Relaxed structures from a DFT study of interstitial O at the Si core of the basal 30° Shockley partial in SiC (P63mc)

They can include metastable forms and reference structures, such as a clean host or a free molecule. Learned potentials proposed many of the starting structures, and made any amorphous part.

The defect in the perfect supercell (C448OSi448), relaxed in r2SCAN:
897
Lattice="18.6574 -20.1532 -1.5388 18.6574 20.1532 1.5388 0 0 12.3107" pbc="T T T"
Si 17.766 -17.588 -0.005
C 17.767 -15.702 0.002
Si 15.989 -15.097 0
Si 21.328 -15.09 0.001
C 15.989 -13.211 0
C 21.325 -13.205 0.001
Si 14.212 -12.587 0
Si 19.546 -12.579 0
Si 24.878 -12.587 0.001
C 14.213 -10.693 0
C 19.546 -10.687 0
C 24.877 -10.694 0
Si 10.66 -10.077 0
Si 15.99 -10.069 0
Si 21.324 -10.067 0
Si 26.654 -10.075 0
C 10.659 -8.188 0
C 15.99 -8.181 0
C 21.323 -8.18 0
C 26.655 -8.186 0
Si 7.107 -7.563 -0.001
Si 12.436 -7.555 0
Si 17.768 -7.551 0
Si 23.101 -7.552 0
Si 28.432 -7.558 -0.001
C 7.106 -5.667 0
C 12.435 -5.661 0.001
C 17.768 -5.658 0
C 23.101 -5.659 0
C 28.433 -5.663 -0.001
Si 5.33 -5.047 0
Si 10.658 -5.039 0.001
Si 15.99 -5.036 0
Si 21.324 -5.036 0
Si 26.656 -5.038 -0.001
Si 31.988 -5.043 -0.002
C 5.32 -3.154 0.006
C 10.657 -3.151 0.001
C 26.657 -3.15 -0.001
C 31.992 -3.153 -0.001
C 15.99 -3.149 0.001
C 21.324 -3.149 0
Si 3.536 -2.527 0.013
Si 8.88 -2.52 0.002
Si 14.213 -2.519 0.001
Si 19.547 -2.519 0
Si 24.88 -2.519 0
Si 30.214 -2.52 -0.001
C 3.538 -0.62 0.025
C 8.881 -0.625 0.003
C 14.213 -0.626 0.001
C 19.547 -0.626 0
C 24.881 -0.626 0
C 30.215 -0.625 0
C 35.562 -0.618 -0.003
Si 5.325 0.003 0.008
Si 10.659 -0.002 0.002
Si 15.991 -0.004 0.001
Si 21.325 -0.004 0
Si 26.658 -0.002 0
Si 31.994 0 0.001
C 15.106 -15.73 1.539
C 20.437 -15.701 1.544
Si 18.655 -15.089 1.544
C 13.326 -13.222 1.539
C 18.657 -13.205 1.541
C 23.991 -13.213 1.543
Si 16.878 -12.581 1.539
Si 22.213 -12.581 1.541
C 11.548 -10.699 1.539
C 16.879 -10.689 1.539
C 22.212 -10.689 1.54
Si 13.324 -10.072 1.539
Si 18.657 -10.067 1.539
Si 23.99 -10.07 1.54
C 7.995 -8.192 1.539
C 13.325 -8.185 1.539
C 18.657 -8.18 1.539
C 23.99 -8.183 1.539
C 29.32 -8.19 1.538
Si 9.771 -7.558 1.539
Si 15.102 -7.553 1.539
Si 20.434 -7.551 1.539
Si 25.767 -7.555 1.538
C 9.77 -5.664 1.54
C 15.101 -5.659 1.539
C 20.434 -5.658 1.539
C 25.767 -5.661 1.538
C 31.099 -5.666 1.537
Si 7.994 -5.041 1.54
Si 13.324 -5.038 1.54
Si 18.657 -5.036 1.539
Si 23.99 -5.037 1.538
Si 29.322 -5.04 1.537
C 7.992 -3.152 1.541
C 29.324 -3.151 1.538
C 13.324 -3.15 1.54
C 18.657 -3.149 1.539
C 23.991 -3.149 1.538
Si 6.214 -2.521 1.542
Si 11.547 -2.52 1.54
Si 16.88 -2.519 1.539
Si 22.213 -2.519 1.539
Si 27.547 -2.52 1.538
Si 32.885 -2.521 1.536
C 6.218 -0.624 1.544
C 11.547 -0.625 1.54
C 16.88 -0.626 1.539
C 22.214 -0.626 1.539
C 27.548 -0.625 1.538
C 32.887 -0.624 1.539
Si 7.995 0.001 1.542
Si 13.325 -0.003 1.54
Si 18.658 -0.004 1.539
Si 23.991 -0.003 1.538
Si 29.325 -0.001 1.538
Si 34.669 0.001 1.534
C 7.995 1.89 1.541
C 13.325 1.885 1.54
C 18.657 1.883 1.539
C 23.991 1.885 1.538
C 29.323 1.888 1.538
C 34.658 1.897 1.538
C 2.697 1.984 1.547
Si 9.772 2.519 1.54
Si 15.102 2.514 1.539
Si 20.435 2.513 1.538
Si 25.768 2.516 1.538
Si 31.1 2.52 1.538
Si 4.464 2.567 1.544
C 9.772 4.413 1.54
C 15.102 4.407 1.539
C 20.435 4.406 1.538
C 25.767 4.41 1.538
C 31.098 4.416 1.538
C 4.457 4.45 1.541
Si 7.997 5.041 1.54
Si 13.325 5.032 1.539
Si 18.657 5.027 1.538
Si 23.99 5.031 1.538
Si 29.321 5.037 1.539
C 7.996 6.929 1.539
C 13.324 6.919 1.539
C 18.657 6.914 1.538
C 23.99 6.918 1.538
C 29.319 6.926 1.539
Si 16.879 7.543 1.538
Si 22.212 7.545 1.538
Si 11.548 7.554 1.539
Si 27.542 7.555 1.539
C 11.548 9.448 1.538
C 16.877 9.435 1.537
C 22.213 9.437 1.537
C 27.541 9.45 1.539
Si 13.325 10.068 1.538
Si 18.656 10.051 1.536
Si 23.989 10.063 1.536
C 18.654 11.935 1.532
C 23.99 11.95 1.535
C 13.325 11.957 1.537
Si 15.103 12.581 1.536
Si 20.439 12.554 1.534
C 20.437 14.438 1.534
C 15.106 14.478 1.535
Si 18.629 14.978 1.488
C 18.615 16.799 1.464
Si 16.904 17.608 1.53
Si 18.639 -20.03 1.612
C 18.647 -18.169 1.57
Si 20.44 -17.586 1.551
C 0.916 -0.151 1.59
Si 2.735 0.123 1.561
O 19.277 18.723 2.616
Si 19.522 17.207 3.037
Si 17.76 -17.585 3.098
C 17.763 -15.702 3.09
Si 15.987 -15.097 3.081
Si 21.325 -15.096 3.083
C 15.988 -13.212 3.078
C 21.325 -13.21 3.081
Si 14.212 -12.587 3.078
Si 19.547 -12.58 3.08
Si 24.878 -12.587 3.081
C 14.213 -10.694 3.078
C 19.547 -10.688 3.078
C 24.878 -10.694 3.079
Si 10.66 -10.077 3.078
Si 15.99 -10.069 3.078
Si 21.324 -10.067 3.079
Si 26.655 -10.074 3.078
C 10.66 -8.188 3.078
C 15.99 -8.182 3.078
C 21.323 -8.181 3.078
C 26.655 -8.186 3.077
Si 7.108 -7.563 3.079
Si 12.436 -7.555 3.078
Si 17.768 -7.551 3.078
Si 23.101 -7.552 3.078
Si 28.432 -7.558 3.077
C 7.108 -5.667 3.08
C 12.436 -5.661 3.078
C 17.768 -5.658 3.078
C 23.101 -5.659 3.077
C 28.433 -5.663 3.076
Si 5.332 -5.048 3.08
Si 10.659 -5.039 3.079
Si 15.99 -5.036 3.078
Si 21.324 -5.036 3.077
Si 26.656 -5.038 3.077
Si 31.988 -5.042 3.075
C 5.324 -3.155 3.079
C 10.658 -3.151 3.079
C 26.657 -3.15 3.077
C 31.992 -3.153 3.074
C 15.99 -3.149 3.078
C 21.324 -3.149 3.078
Si 3.544 -2.529 3.077
Si 8.881 -2.52 3.08
Si 14.213 -2.519 3.079
Si 19.547 -2.519 3.078
Si 24.88 -2.519 3.077
Si 30.214 -2.52 3.076
C 3.559 -0.622 3.081
C 8.882 -0.625 3.081
C 14.213 -0.626 3.079
C 19.547 -0.626 3.078
C 24.881 -0.626 3.077
C 30.215 -0.625 3.076
C 35.565 -0.62 3.077
Si 5.337 0.003 3.085
Si 10.659 -0.002 3.08
Si 15.991 -0.004 3.078
Si 21.325 -0.004 3.078
Si 26.658 -0.002 3.077
Si 31.993 0 3.075
C 5.333 1.897 3.081
C 10.659 1.887 3.079
C 15.991 1.884 3.078
C 21.324 1.884 3.077
C 26.657 1.886 3.077
C 31.99 1.89 3.077
Si 7.11 2.523 3.082
Si 12.437 2.516 3.079
Si 17.768 2.513 3.078
Si 23.102 2.514 3.077
Si 28.434 2.518 3.077
Si 33.766 2.526 3.077
C 7.11 4.419 3.08
C 12.437 4.41 3.078
C 17.768 4.406 3.077
C 23.101 4.408 3.077
C 28.432 4.412 3.077
Si 10.661 5.036 3.079
Si 15.991 5.029 3.078
Si 21.324 5.028 3.077
Si 26.655 5.034 3.077
Si 31.985 5.042 3.078
Si 5.337 5.055 3.083
C 10.66 6.924 3.078
C 15.99 6.916 3.077
C 21.324 6.915 3.077
C 26.655 6.922 3.077
Si 14.213 7.548 3.077
Si 19.546 7.542 3.077
Si 24.878 7.55 3.077
Si 8.884 7.559 3.079
Si 30.206 7.559 3.078
C 14.211 9.441 3.077
C 19.546 9.434 3.076
C 24.877 9.444 3.077
C 8.884 9.453 3.078
Si 10.661 10.074 3.077
Si 15.988 10.057 3.076
Si 21.325 10.053 3.077
Si 26.653 10.072 3.078
C 15.986 11.942 3.076
C 21.327 11.938 3.078
Si 12.439 12.592 3.076
Si 17.763 12.554 3.078
Si 23.108 12.567 3.078
C 17.764 14.438 3.077
C 23.118 14.454 3.079
Si 21.348 15.035 3.078
Si 15.998 15.099 3.074
C 21.342 16.918 3.087
C 16.005 16.996 3.074
Si 18.656 -20.15 4.63
C 18.656 -18.255 4.619
Si 20.433 -17.624 4.621
C 15.102 -15.732 4.617
C 20.433 -15.727 4.618
Si 18.657 -15.094 4.622
C 13.326 -13.223 4.617
C 18.659 -13.209 4.619
C 23.989 -13.22 4.618
Si 16.88 -12.584 4.617
Si 22.213 -12.584 4.619
C 11.549 -10.7 4.617
C 16.88 -10.691 4.617
C 22.213 -10.691 4.618
Si 13.325 -10.073 4.617
Si 18.657 -10.067 4.617
Si 23.99 -10.07 4.617
C 7.996 -8.192 4.618
C 13.325 -8.185 4.617
C 18.657 -8.18 4.617
C 23.989 -8.183 4.617
C 29.319 -8.19 4.616
Si 9.772 -7.558 4.617
Si 15.102 -7.553 4.617
Si 20.434 -7.551 4.617
Si 25.767 -7.555 4.616
C 9.771 -5.663 4.618
C 15.101 -5.659 4.617
C 20.434 -5.658 4.616
C 25.767 -5.661 4.615
C 31.098 -5.666 4.614
Si 7.994 -5.041 4.618
Si 13.324 -5.038 4.617
Si 18.657 -5.036 4.617
Si 23.99 -5.037 4.616
Si 29.322 -5.04 4.615
C 7.992 -3.152 4.618
C 29.324 -3.151 4.614
C 13.324 -3.15 4.617
C 18.657 -3.149 4.617
C 23.991 -3.149 4.616
Si 6.215 -2.521 4.619
Si 11.546 -2.52 4.618
Si 16.88 -2.519 4.617
Si 22.213 -2.519 4.616
Si 27.547 -2.52 4.615
Si 32.881 -2.521 4.613
C 0.884 -0.622 4.626
C 6.22 -0.624 4.623
C 11.547 -0.625 4.619
C 16.88 -0.626 4.617
C 22.214 -0.626 4.616
C 27.547 -0.625 4.615
C 32.882 -0.624 4.614
Si 2.664 0.004 4.621
Si 7.996 0 4.621
Si 13.325 -0.003 4.618
Si 18.658 -0.004 4.617
Si 23.991 -0.003 4.616
Si 29.324 -0.001 4.615
Si 34.658 0.003 4.617
C 2.665 1.898 4.619
C 7.996 1.889 4.62
C 13.325 1.885 4.617
C 18.657 1.883 4.617
C 23.991 1.885 4.616
C 29.322 1.887 4.615
C 34.653 1.897 4.618
Si 4.443 2.528 4.62
Si 9.772 2.519 4.619
Si 15.102 2.514 4.617
Si 20.435 2.513 4.616
Si 25.768 2.516 4.616
Si 31.099 2.52 4.615
C 4.443 4.424 4.618
C 9.772 4.413 4.618
C 15.102 4.407 4.617
C 20.435 4.406 4.616
C 25.767 4.41 4.616
C 31.097 4.416 4.616
Si 7.997 5.04 4.619
Si 13.325 5.032 4.617
Si 18.657 5.028 4.616
Si 23.99 5.031 4.616
Si 29.32 5.037 4.616
C 7.996 6.929 4.618
C 13.325 6.92 4.617
C 18.657 6.914 4.616
C 23.99 6.918 4.616
C 29.319 6.926 4.616
Si 16.879 7.544 4.616
Si 22.213 7.545 4.617
Si 11.549 7.554 4.617
Si 27.542 7.555 4.616
C 11.549 9.449 4.616
C 16.878 9.437 4.616
C 22.213 9.437 4.617
C 27.541 9.45 4.617
Si 13.325 10.069 4.616
Si 18.657 10.053 4.617
Si 23.99 10.063 4.618
C 18.657 11.937 4.619
C 23.991 11.95 4.62
C 13.326 11.958 4.615
Si 15.103 12.584 4.614
Si 20.436 12.561 4.619
C 15.106 14.481 4.614
C 20.437 14.451 4.621
Si 18.645 15.035 4.637
C 18.654 16.917 4.638
Si 16.9 17.625 4.608
C 16.002 16.998 6.149
Si 19.546 17.624 6.148
Si 17.769 -17.624 6.156
C 17.768 -15.727 6.155
Si 15.991 -15.107 6.155
Si 21.322 -15.106 6.158
C 15.992 -13.218 6.155
C 21.324 -13.216 6.156
Si 14.214 -12.59 6.155
Si 19.548 -12.579 6.155
Si 24.878 -12.591 6.156
C 14.214 -10.696 6.155
C 19.548 -10.687 6.155
C 24.878 -10.696 6.156
Si 10.66 -10.077 6.155
Si 15.991 -10.07 6.155
Si 21.324 -10.067 6.156
Si 26.654 -10.075 6.155
C 10.66 -8.188 6.156
C 15.99 -8.182 6.155
C 21.324 -8.18 6.155
C 26.654 -8.187 6.155
Si 7.107 -7.561 6.156
Si 12.436 -7.555 6.156
Si 17.768 -7.551 6.155
Si 23.101 -7.552 6.155
Si 28.431 -7.557 6.154
C 7.105 -5.666 6.157
C 12.436 -5.661 6.156
C 17.768 -5.658 6.155
C 23.101 -5.659 6.155
C 28.432 -5.663 6.153
Si 5.328 -5.043 6.157
Si 10.659 -5.039 6.157
Si 15.99 -5.036 6.156
Si 21.324 -5.036 6.155
Si 26.656 -5.038 6.154
Si 31.985 -5.042 6.153
C 5.327 -3.153 6.158
C 10.657 -3.151 6.157
C 31.989 -3.152 6.152
C 15.99 -3.149 6.156
C 21.324 -3.149 6.155
C 26.657 -3.15 6.154
Si 3.55 -2.52 6.16
Si 8.88 -2.52 6.158
Si 14.213 -2.519 6.156
Si 19.547 -2.519 6.155
Si 24.88 -2.519 6.155
Si 30.212 -2.52 6.153
C 3.55 -0.623 6.161
C 8.882 -0.625 6.16
C 14.213 -0.626 6.157
C 19.547 -0.626 6.155
C 24.88 -0.626 6.155
C 30.213 -0.625 6.154
C 35.54 -0.624 6.158
Si 5.328 0.001 6.161
Si 10.659 -0.002 6.158
Si 15.991 -0.004 6.156
Si 21.325 -0.004 6.155
Si 26.658 -0.002 6.154
Si 31.989 0 6.154
C 5.329 1.891 6.159
C 10.66 1.887 6.157
C 15.991 1.884 6.156
C 21.324 1.884 6.155
C 26.656 1.886 6.154
C 31.986 1.889 6.155
Si 7.106 2.521 6.158
Si 12.437 2.516 6.157
Si 17.768 2.513 6.155
Si 23.102 2.514 6.155
Si 28.433 2.518 6.154
Si 33.76 2.525 6.156
C 7.107 4.416 6.157
C 12.437 4.41 6.156
C 17.768 4.406 6.155
C 23.101 4.408 6.155
C 28.432 4.412 6.155
Si 5.331 5.044 6.158
Si 10.661 5.036 6.157
Si 15.991 5.029 6.155
Si 21.324 5.028 6.155
Si 26.655 5.034 6.155
Si 31.983 5.041 6.155
C 10.661 6.925 6.156
C 15.99 6.917 6.155
C 21.324 6.915 6.155
C 26.655 6.922 6.155
Si 14.213 7.549 6.155
Si 19.547 7.543 6.155
Si 8.885 7.559 6.156
Si 24.878 7.55 6.156
Si 30.206 7.559 6.155
C 14.213 9.443 6.155
C 19.547 9.435 6.155
C 24.878 9.444 6.157
C 8.885 9.453 6.156
Si 10.662 10.075 6.155
Si 15.989 10.061 6.154
Si 21.325 10.059 6.157
Si 26.653 10.072 6.156
C 15.988 11.948 6.154
C 21.325 11.946 6.158
Si 12.439 12.592 6.154
Si 17.764 12.565 6.161
Si 23.1 12.585 6.156
C 17.76 14.453 6.169
C 23.099 14.482 6.156
Si 15.992 15.105 6.154
Si 21.322 15.102 6.156
C 21.321 16.998 6.157
Si 18.655 -20.146 7.706
C 18.653 -18.251 7.693
Si 20.43 -17.624 7.698
C 15.101 -15.731 7.692
C 20.432 -15.727 7.696
Si 18.656 -15.092 7.688
C 13.325 -13.222 7.694
C 18.659 -13.207 7.691
C 23.989 -13.22 7.695
Si 16.88 -12.583 7.693
Si 22.213 -12.585 7.694
C 11.549 -10.699 7.694
C 16.88 -10.69 7.694
C 22.213 -10.691 7.694
Si 13.325 -10.073 7.694
Si 18.657 -10.067 7.694
Si 23.99 -10.071 7.694
C 7.995 -8.191 7.695
C 13.325 -8.185 7.694
C 18.657 -8.18 7.694
C 23.989 -8.183 7.694
C 29.319 -8.19 7.693
Si 9.771 -7.558 7.695
Si 15.102 -7.553 7.694
Si 20.434 -7.551 7.694
Si 25.767 -7.555 7.694
C 9.77 -5.663 7.695
C 15.101 -5.659 7.695
C 20.434 -5.658 7.694
C 25.767 -5.661 7.693
C 31.095 -5.666 7.691
Si 7.993 -5.04 7.696
Si 13.324 -5.037 7.695
Si 18.657 -5.036 7.694
Si 23.99 -5.037 7.694
Si 29.32 -5.04 7.692
C 7.991 -3.151 7.697
C 29.323 -3.151 7.692
C 13.324 -3.15 7.695
C 18.657 -3.149 7.694
C 23.991 -3.149 7.694
Si 6.213 -2.52 7.699
Si 11.546 -2.52 7.696
Si 16.88 -2.519 7.695
Si 22.214 -2.519 7.694
Si 27.546 -2.52 7.693
Si 32.876 -2.521 7.692
C 0.886 -0.624 7.705
C 6.214 -0.624 7.7
C 11.547 -0.625 7.697
C 16.88 -0.626 7.695
C 22.214 -0.626 7.694
C 27.546 -0.625 7.693
C 32.876 -0.625 7.693
Si 2.662 0.002 7.703
Si 7.992 -0.001 7.698
Si 13.325 -0.003 7.696
Si 18.658 -0.004 7.694
Si 23.991 -0.003 7.694
Si 29.324 -0.001 7.693
Si 34.651 0.002 7.696
C 2.663 1.893 7.699
C 7.993 1.888 7.697
C 13.325 1.885 7.695
C 18.657 1.883 7.694
C 23.991 1.884 7.694
C 29.321 1.887 7.693
C 34.65 1.894 7.694
Si 4.44 2.523 7.698
Si 9.771 2.518 7.696
Si 15.102 2.514 7.694
Si 20.435 2.513 7.694
Si 25.768 2.516 7.694
Si 31.096 2.52 7.693
C 4.441 4.419 7.696
C 9.771 4.413 7.695
C 15.102 4.408 7.694
C 20.434 4.406 7.694
C 25.767 4.41 7.694
C 31.095 4.416 7.694
Si 7.995 5.039 7.696
Si 13.325 5.032 7.694
Si 18.657 5.027 7.694
Si 23.99 5.031 7.694
Si 29.319 5.037 7.694
C 7.996 6.928 7.695
C 13.325 6.921 7.694
C 18.657 6.914 7.693
C 23.99 6.919 7.694
C 29.319 6.926 7.694
Si 16.88 7.546 7.694
Si 22.213 7.546 7.694
Si 11.549 7.554 7.694
Si 27.542 7.555 7.694
C 11.549 9.449 7.694
C 16.88 9.44 7.693
C 22.214 9.44 7.694
C 27.542 9.45 7.694
Si 13.326 10.07 7.693
Si 18.659 10.058 7.694
Si 23.989 10.068 7.694
C 18.66 11.945 7.694
C 13.326 11.959 7.693
C 23.988 11.958 7.695
Si 15.102 12.587 7.692
Si 20.434 12.582 7.694
C 15.103 14.483 7.691
C 20.434 14.48 7.694
Si 18.656 15.103 7.694
C 18.658 16.997 7.689
Si 16.883 17.631 7.692
Si 17.754 -17.578 9.209
C 17.759 -15.694 9.218
Si 15.985 -15.094 9.228
Si 21.324 -15.096 9.232
C 15.987 -13.209 9.232
C 21.324 -13.21 9.231
Si 14.211 -12.586 9.233
Si 19.546 -12.58 9.232
Si 24.878 -12.588 9.232
C 14.212 -10.693 9.233
C 19.546 -10.688 9.233
C 24.878 -10.694 9.232
Si 10.66 -10.077 9.233
Si 15.99 -10.069 9.233
Si 21.324 -10.067 9.232
Si 26.654 -10.074 9.232
C 10.66 -8.188 9.233
C 15.99 -8.182 9.233
C 21.323 -8.18 9.233
C 26.655 -8.186 9.232
Si 7.106 -7.561 9.233
Si 12.436 -7.555 9.233
Si 17.768 -7.551 9.233
Si 23.101 -7.552 9.233
Si 28.432 -7.557 9.232
C 7.104 -5.666 9.234
C 12.435 -5.661 9.234
C 17.768 -5.658 9.233
C 23.101 -5.659 9.232
C 28.433 -5.663 9.232
Si 5.327 -5.043 9.235
Si 10.658 -5.039 9.234
Si 15.99 -5.036 9.233
Si 21.324 -5.036 9.233
Si 26.656 -5.038 9.232
Si 31.984 -5.042 9.229
C 5.324 -3.153 9.238
C 10.657 -3.15 9.235
C 31.987 -3.152 9.231
C 15.99 -3.149 9.233
C 21.324 -3.149 9.233
C 26.657 -3.15 9.232
Si 3.546 -2.521 9.242
Si 8.879 -2.52 9.236
Si 14.213 -2.519 9.234
Si 19.547 -2.519 9.233
Si 24.88 -2.519 9.232
Si 30.211 -2.52 9.232
C 3.547 -0.624 9.246
C 8.88 -0.625 9.237
C 14.213 -0.626 9.234
C 19.547 -0.626 9.233
C 24.881 -0.626 9.233
C 30.212 -0.625 9.233
C 35.538 -0.624 9.233
Si 5.324 0.001 9.24
Si 10.658 -0.002 9.235
Si 15.991 -0.004 9.233
Si 21.325 -0.004 9.233
Si 26.658 -0.002 9.233
Si 31.989 -0.001 9.233
C 5.327 1.891 9.238
C 10.659 1.886 9.234
C 15.991 1.884 9.233
C 21.324 1.884 9.233
C 26.657 1.886 9.233
C 31.984 1.889 9.232
Si 7.105 2.521 9.236
Si 12.436 2.516 9.234
Si 17.768 2.513 9.233
Si 23.102 2.514 9.233
Si 28.433 2.518 9.233
Si 33.758 2.526 9.231
C 7.106 4.416 9.234
C 12.436 4.41 9.233
C 17.768 4.406 9.232
C 23.101 4.407 9.232
C 28.432 4.412 9.233
Si 5.33 5.043 9.235
Si 10.66 5.036 9.233
Si 15.991 5.029 9.232
Si 21.324 5.028 9.232
Si 26.655 5.034 9.233
Si 31.983 5.042 9.232
C 10.661 6.924 9.233
C 15.99 6.917 9.232
C 21.324 6.915 9.232
C 26.654 6.923 9.233
Si 19.547 7.542 9.231
Si 8.885 7.558 9.233
Si 14.214 7.55 9.232
Si 24.878 7.551 9.233
Si 30.206 7.559 9.233
C 14.214 9.445 9.232
C 19.549 9.433 9.229
C 24.878 9.446 9.233
C 8.885 9.453 9.233
Si 10.661 10.074 9.232
Si 15.992 10.065 9.231
Si 21.324 10.063 9.232
Si 26.653 10.073 9.233
C 15.991 11.954 9.23
C 21.323 11.953 9.232
Si 12.438 12.592 9.231
Si 17.769 12.58 9.229
Si 23.099 12.588 9.233
C 17.768 14.477 9.226
C 23.097 14.485 9.234
Si 15.992 15.107 9.229
Si 21.32 15.108 9.235
C 15.993 16.997 9.229
C 21.319 16.999 9.237
Si 19.541 17.63 9.235
C 18.633 -18.153 10.73
Si 18.648 -20.024 10.758
Si 20.431 -17.588 10.768
C 15.106 -15.729 10.771
C 20.437 -15.702 10.771
Si 18.654 -15.09 10.767
C 13.326 -13.221 10.772
C 18.656 -13.205 10.771
C 23.99 -13.213 10.77
Si 16.878 -12.581 10.771
Si 22.213 -12.582 10.771
C 11.548 -10.699 10.772
C 16.879 -10.689 10.772
C 22.212 -10.689 10.771
Si 13.324 -10.072 10.772
Si 18.657 -10.067 10.772
Si 23.99 -10.07 10.771
C 7.995 -8.192 10.771
C 13.325 -8.184 10.772
C 18.657 -8.18 10.772
C 23.99 -8.183 10.771
C 29.319 -8.19 10.771
Si 9.771 -7.558 10.772
Si 15.102 -7.553 10.772
Si 20.434 -7.551 10.772
Si 25.767 -7.555 10.771
C 9.77 -5.663 10.772
C 15.101 -5.659 10.772
C 20.434 -5.658 10.772
C 25.767 -5.661 10.771
C 31.098 -5.666 10.77
Si 7.993 -5.041 10.773
Si 13.324 -5.037 10.773
Si 18.657 -5.036 10.772
Si 23.99 -5.037 10.771
Si 29.322 -5.04 10.771
C 7.99 -3.151 10.775
C 29.324 -3.151 10.771
C 13.324 -3.15 10.773
C 18.657 -3.149 10.772
C 23.991 -3.149 10.771
Si 6.211 -2.521 10.778
Si 11.546 -2.52 10.773
Si 16.88 -2.519 10.772
Si 22.213 -2.519 10.772
Si 27.547 -2.52 10.771
Si 32.879 -2.522 10.769
C 0.874 -0.617 10.793
C 6.212 -0.624 10.78
C 11.547 -0.625 10.774
C 16.88 -0.626 10.772
C 22.214 -0.626 10.772
C 27.547 -0.625 10.772
C 32.881 -0.624 10.772
Si 2.65 0.002 10.787
Si 7.991 -0.001 10.776
Si 13.325 -0.003 10.773
Si 18.658 -0.004 10.772
Si 23.991 -0.003 10.771
Si 29.325 -0.001 10.772
Si 34.658 0.006 10.774
C 2.66 1.897 10.78
C 7.994 1.888 10.774
C 13.325 1.885 10.773
C 18.657 1.883 10.772
C 23.991 1.884 10.771
C 29.322 1.887 10.772
C 34.648 1.901 10.766
Si 4.439 2.526 10.777
Si 9.771 2.518 10.773
Si 15.102 2.514 10.772
Si 20.435 2.513 10.771
Si 25.768 2.516 10.771
Si 31.099 2.52 10.772
C 4.442 4.423 10.775
C 9.772 4.413 10.772
C 15.102 4.407 10.771
C 20.435 4.406 10.771
C 25.767 4.41 10.771
C 31.097 4.416 10.772
Si 7.996 5.04 10.772
Si 13.325 5.032 10.771
Si 18.657 5.027 10.771
Si 23.99 5.031 10.771
Si 29.32 5.037 10.772
C 7.996 6.929 10.772
C 13.325 6.92 10.771
C 18.657 6.914 10.77
C 23.99 6.918 10.771
C 29.319 6.926 10.772
Si 16.879 7.545 10.77
Si 22.213 7.546 10.77
Si 11.549 7.554 10.772
Si 27.542 7.555 10.771
C 11.548 9.448 10.771
C 16.88 9.437 10.769
C 22.214 9.439 10.769
C 27.542 9.45 10.771
Si 13.325 10.069 10.771
Si 18.66 10.053 10.766
Si 23.989 10.068 10.771
C 18.66 11.935 10.76
C 13.324 11.958 10.769
C 23.988 11.957 10.771
Si 15.1 12.584 10.768
Si 20.433 12.579 10.77
C 15.098 14.48 10.765
C 20.431 14.477 10.772
Si 18.652 15.096 10.765
C 18.654 16.991 10.768
Si 16.881 17.63 10.769
C 5.33 1.897 12.316
C 10.659 1.887 12.312
C 15.991 1.884 12.311
C 21.324 1.884 12.31
C 26.657 1.886 12.31
C 31.989 1.89 12.311
Si 7.108 2.523 12.312
Si 12.436 2.516 12.311
Si 17.768 2.513 12.31
Si 23.102 2.514 12.31
Si 28.434 2.518 12.31
Si 33.765 2.527 12.309
C 7.109 4.418 12.311
C 12.437 4.41 12.311
C 17.768 4.406 12.31
C 23.101 4.408 12.31
C 28.432 4.412 12.31
Si 10.66 5.036 12.311
Si 15.991 5.029 12.31
Si 21.324 5.028 12.31
Si 26.655 5.034 12.31
Si 31.985 5.042 12.31
Si 5.336 5.055 12.309
C 10.66 6.924 12.311
C 15.99 6.916 12.309
C 21.324 6.915 12.309
C 26.655 6.922 12.31
Si 14.212 7.547 12.31
Si 19.546 7.542 12.309
Si 24.878 7.55 12.309
Si 8.884 7.559 12.311
Si 30.206 7.559 12.311
C 14.21 9.439 12.309
C 19.547 9.434 12.307
C 24.878 9.444 12.309
C 8.884 9.453 12.31
Si 10.661 10.074 12.31
Si 15.986 10.055 12.308
Si 21.324 10.056 12.306
Si 26.653 10.072 12.31
C 15.981 11.937 12.306
C 21.326 11.941 12.304
Si 17.757 12.544 12.289
Si 12.439 12.592 12.309
Si 23.099 12.584 12.31
C 17.745 14.414 12.268
C 23.097 14.481 12.312
Si 15.99 15.096 12.301
Si 21.318 15.099 12.314
C 15.993 16.992 12.305
C 21.314 16.996 12.32
Si 19.527 17.608 12.326
